Simulation summary

Ir3RhSi4 (No. 6), neutral vacant Si site (Va_Si) (site 3 of 4), 32 atoms/cell
functional: r2SCAN
density of states within about 0.4 eV of the Fermi energy: 0.419 states/eV per atom

BaMgCuAs2 (No. 119)
functional: r2SCAN
density of states within about 0.4 eV of the Fermi energy: 0.467 states/eV per atom

Mg2In9Ga (No. 123), neutral Mg interstitial (Mg_i), 24 atoms/cell
functional: optB88-vdW
density of states within about 0.4 eV of the Fermi energy: 0.391 states/eV per atom

HfZrCN (No. 99), neutral antisite Zr on the Hf sublattice (Zr_Hf) (next to 1 C and 5 N), 48 atoms/cell
functional: vdW-DF3-opt1
density of states within about 0.4 eV of the Fermi energy: 0.242 states/eV per atom